Calculated properties

## hexagonal ZrHfCS [No. 187], C_i^{×}, 32-atom cell, from the pure elements
optB88-vdW results
remark: doubtful: it includes the strain energy of another functional's geometry
formation enthalpy: 2.98 eV

## tetragonal Ir2TiCaGe [No. 119], V_Ti^{×}, 25-atom cell, from the pure elements
HSE06 hybrid DFT results
remark: doubtful: it includes the strain energy of another functional's geometry
formation enthalpy: 2.91 eV

## tetragonal GaZnAg6 [No. 123], Zn_i^{×}, 32-atom cell, from the pure elements
r2SCAN meta-GGA results
formation enthalpy: 1.64 eV

## tetragonal Ga4InPt3La2 [No. 115], In_La^{×}, 30-atom cell, from the pure elements
MACE-MPA-0 (machine-learned potential) results
formation enthalpy: 3.04 eV

## Sc2Pt9Zn [P4/mmm], neutral Pt vacancy (site 4 of 4), 24-atom cell, from the pure elements
r2SCAN meta-GGA results
formation enthalpy: 1.49 eV

## Ag4GeSb3Te8 [R-3m], neutral Ge-on-Te antisite (next to 3 Ag and 3 Sb), 32-atom cell, from the pure elements
DFT (PBEsol) results
formation enthalpy: 0.86 eV

## Na3Ba3PBi2 [P31m], neutral Bi vacancy, 27-atom cell, from the pure elements
DFT (PBEsol) results
remark: doubtful
formation enthalpy: 3.15 eV

## rhombohedral Ga4IrRu2Sr [No. 166], Ru_Sr^{×}, 32-atom cell, from the pure elements
PET-OMat-S (machine-learned potential) results
formation enthalpy: 3.39 eV

## monoclinic Zn6Au6Ca [No. 12], V_Zn^{×} (site 2 of 2), 26-atom cell, from the pure elements
HSE06 hybrid DFT results
remark: doubtful: it includes the strain energy of another functional's geometry
formation enthalpy: 0.82 eV

## orthorhombic HgBa2Sb2 [No. 36], V_Sb^{×} (6-fold site), 30-atom cell, from the pure elements
SG4 results
remark: doubtful: it includes the strain energy of another functional's geometry
formation enthalpy: 1.60 eV

## tetragonal Rh4HfLa2Ge3 [No. 115], Hf_Rh^{×} (site 2 of 3), 30-atom cell, from the pure elements
PET-MAD-S 1.6 (machine-learned potential) results
formation enthalpy: 1.38 eV

## orthorhombic TaHf3C2N2 [No. 65], V_Ta^{×}, 32-atom cell, from the pure elements
DFT (PBEsol) results
formation enthalpy: 2.91 eV

## Pb5S4Te [Immm], neutral Pb vacancy (site 1 of 3), 30-atom cell, from the pure elements
r²SCAN+rVV10 results
formation enthalpy: 2.16 eV

## triclinic GaIn6Sb7 [No. 1], O_i^{×}, 28-atom cell, from the pure elements
r2SCAN meta-GGA results
formation enthalpy: -1.54 eV

## tetragonal Pd9Ti2Ge [No. 123], V_Ge^{×}, 48-atom cell, from the pure elements
HSE06 hybrid DFT results
remark: doubtful: it includes the strain energy of another functional's geometry
formation enthalpy: 2.11 eV

## CsCuAs [C2/m], neutral Cu-on-As antisite, 36-atom cell, from the pure elements
r²SCAN+SOC results
remark: doubtful: it includes the strain energy of another functional's geometry
formation enthalpy: 2.24 eV

## monoclinic NbTaP2 [No. 5], V_P^{×} (site 3 of 4), 36-atom cell, from the pure elements
GAM results
remark: doubtful: it includes the strain energy of another functional's geometry
formation enthalpy: 3.98 eV

## rhombohedral AuCa2O2Br [No. 166], Au_Br^{×}, 24-atom cell, from the pure elements
DFT-LDA results
remark: doubtful: it includes the strain energy of another functional's geometry
formation enthalpy: 3.74 eV

## monoclinic SnCdAg2S4 [No. 6], V_Ag^{×} (site 1 of 2), 32-atom cell, from the pure elements
HSE06 hybrid DFT results
remark: doubtful: it includes the strain energy of another functional's geometry
formation enthalpy: 1.46 eV

## trigonal AlInNSb [No. 156], Sb_In^{×} (3-fold site), 32-atom cell, from the pure elements
DFT-LDA results
remark: doubtful: it includes the strain energy of another functional's geometry
formation enthalpy: 1.33 eV

## orthorhombic MoReV2S8 [No. 25], Va_S^{×} (next to 2 Re and 1 V), 24-atom cell, from the pure elements
DFT-LDA results
remark: doubtful: it includes the strain energy of another functional's geometry
formation enthalpy: 3.76 eV

## tetragonal Sn2Zr3Sc [No. 115], V_Zr^{×} (8-fold site), 24-atom cell, from the pure elements
DFT (PBEsol) results
formation enthalpy: 1.14 eV

## monoclinic Al2In2P3As [No. 8], V_Al^{×} (next to 1 As and 3 P), 32-atom cell, from the pure elements
HSE06 hybrid DFT results
remark: doubtful: it includes the strain energy of another functional's geometry
formation enthalpy: 3.98 eV

## Sc2CoNiGa10 [P4/mmm], neutral Sc vacancy, 28-atom cell, from the pure elements
PET-OMAD-S (machine-learned potential) results
formation enthalpy: 2.41 eV

## orthorhombic Pt4MgCa2Ge3 [No. 21], V_Ca^{×}, 30-atom cell, from the pure elements
r2SCAN meta-GGA results
formation enthalpy: 3.25 eV

## tetragonal Pb7SeTe6 [No. 139], Te_Pb^{×} (site 2 of 4), 28-atom cell, from the pure elements
vdW-DF2 results
remark: doubtful: it includes the strain energy of another functional's geometry
formation enthalpy: 1.43 eV

## orthorhombic Pb2SeTe [No. 59], Pb_i^{×}, 32-atom cell, from the pure elements
DFT-LDA results
remark: doubtful: it includes the strain energy of another functional's geometry
formation enthalpy: 1.50 eV

## Zr7C3N4 [Cm], neutral Zr vacancy (site 1 of 7), 42-atom cell, from the pure elements
PET-OMat-S (machine-learned potential) results
formation enthalpy: 5.63 eV

## Y3ScIr4 [P4/mmm], neutral O interstitial, 32-atom cell, from the pure elements
r2SCAN meta-GGA results
formation enthalpy: -3.23 eV

## tetragonal Rh5AgSe8 [No. 119], V_Rh^{×} (6-fold site), 28-atom cell, from the pure elements
BEEF-vdW results
remark: doubtful: it includes the strain energy of another functional's geometry
formation enthalpy: 1.62 eV

## trigonal Zr6CN2 [No. 162], V_Zr^{×}, 27-atom cell, from the pure elements
TM results
remark: doubtful: it includes the strain energy of another functional's geometry
formation enthalpy: 4.23 eV

## MgGa12 [Im-3], neutral H interstitial, 26-atom cell, Mg-rich
r2SCAN meta-GGA results
formation enthalpy: 0.98 eV